DFT (PBEsol) run on AuAgK2S2 in Pmmn finished: energy relative to the P-6m2 order with 0% unlike pairs = 4.854 meV/atom